crystal & symmetry & method & magnetic moment per atom [μ_B/atom] \\
\hline
Ba3Al2Sb4 & C2/m & hybrid DFT (HSE06) & 0.00 \\
MgCu$_{2}$Sn & P6$_{3}$/mmc, #194 & DFT (r2SCAN) & 0.00 \\
PtAuAl$_{4}$ & P4/mmm, #123 & DFT (r2SCAN) & 0.00 \\
TaW5ReS22 & P1 & HSE06+D3 & 0.00 \\
GaWN$_{3}$ & Cc, #9 & r2SCANh & 0.00 \\
GeICl & Pnma, #62 & rev-vdW-DF2 & 0.00 \\
Ni$_{4}$ZnAl$_{2}$Ge & I4/mmm, #139 & DFT (r2SCAN) & 0.00 \\
Ba$_{3}$SrNiO$_{5}$ & P4/nmm, #129 & r2SCAN+U & 0.00 \\
Tl$_{3}$Nb$_{4}$O$_{8}$ & P$\bar{6}$m2, #187 & DFT (r2SCAN) & 0.00 \\
TaBP$_{2}$O$_{9}$ & P2/c, #13 & DFT (r2SCAN) & 0.00 \\
Pb2FeMoO6 & #12 & r2SCAN+U & 0.00 \\
MoRe$_{2}$Os & Pmm2, #25 & DFT (r2SCAN) & 0.00 \\
Mg17Cd22Sb5N6 & P4/mmm & DFT (r2SCAN) & 0.00 \\
zinc monoiodide & P6$_{3}$/mmc, #194 & HSE06+D3 & 0.00 \\
BaZrN$_{2}$ & P4/nmm, #129 & hybrid DFT (HSE06) & 0.00 \\
Mg$_{2}$TiON$_{2}$ & P$\bar{3}$m1, #164 & DFT (r2SCAN) & 0.00 \\